First-principles data

We ran r²SCAN+rVV10 on Mg₂Sn₂SbP₃ in C2, no. 5 and found that its D_calc is 3.87 g cm⁻³, its energy relative to competing phases is 55 meV per atom and its cohesive energy E_c is 3.33 eV atom⁻¹.
We ran r²SCAN on the hafnium tungsten carbide HfW₁₅C₁₆ in Fmm2, no. 42 and found that its D_calc is 15.39 g cm⁻³, its energy relative to competing phases is 80 meV per atom, its cohesive energy E_c is 7.89 eV atom⁻¹ and its density of states at the Fermi energy is 0.25 per eV per atom.
In the lab, ZnV2O4 (Fd-3m) shows a density of 5.17 g/cm³ (spinel, X-ray density). We ran r²SCAN on ZnV2O4 in Fd-3m and found that its D_calc is 5.26 g cm⁻³, its energy relative to competing phases is -38 meV per atom and its cohesive energy E_c is 5.57 eV atom⁻¹.
We ran r²SCAN on the Sc-Pt-Cu compound ScPt₂Cu in P4/mmm, no. 123 and found that its D_calc is 13.75 g cm⁻³, its energy relative to competing phases is -41 meV per atom, its cohesive energy E_c is 5.77 eV atom⁻¹ and its density of states at the Fermi energy is 0.16 per eV per atom.